Simulation summary

DFT (LDA) gives Rb2SnF6 (space group P-3) (+5.4% shear strain between [0001] and [1-100]) a conduction-band effective mass of 0.61 mₑ.
DFT-PBEsol predicts that Hf₃Si₅C₄Ge₄ (space group P3m1) (pressure: 5 GPa) has a density of states within about 0.4 eV of the Fermi energy of 0.249 states/eV per atom.